Os-Al compound OsAl in No. 221, Y at the Al position (YAl); r²SCAN; Bader charge of Y 1.48 e; magnetic moment of Y 0 μB; relaxation volume 12.7 Å³; shortest Y-Os distance 2.73 Å; shortest Y-Al distance 3.01 Å
excess Y atom in non-crystalline Ru46W28N26, optimized from starting points in the largest free-volume pockets, avg. over sites; r²SCAN (remark: a learned potential made the glass); Bader charge of Y (at rest) 1.81 e; Bader volume of Y (at rest) 12.6 Å³; magnetic moment of Y (at rest) 0 μB; distance from Y to its nearest atom (at rest) 2.31 Å
Ni-site Y in amorphous Ni55W45, average over sites; r²SCAN (remark: a learned potential made the glass); Bader charge of Y 1.40 e; Bader volume of Y 12.4 Å³; magnetic moment of Y 0 μB; distance from Y to its nearest atom 2.44 Å